crystal & symmetry & method & remark & formation energy referenced to the Cmmm phases of MgCd3O4 and MgCu3O4 [meV atom⁻¹] \\
\hline
MgCdCu2O4 & Cmmm & DFT-HSE06 & doubtful: it includes the strain energy of another functional's geometry & 240.7 \\